DFT results

Q: What does Boltzmann equation in PET-OMat, on a structure that the potential relaxed and DFT didn't give for monoclinic V2O3 (temperature: 300) (remark: without scattering by spins)?
A: The κ_lat along the b axis at 300 K from the phonon Boltzmann equation with a machine-learned potential is 15.38 W/(m K) and the phonon thermal conductivity along the c axis at 300 K from the BTE with an ML potential is 18.40 W/(m K).